Calculated properties

HfNbAlC (P3m1) by r2SCAN (remark: doubtful) => energy relative to the P-3m1 order -8.770 meV/atom